Computed values

Compound, Space group, Functional, Remark, Formation energy [eV/atom]
Fe6BGe2, "P-62m, no. 189", HSE06, doubtful, 0.0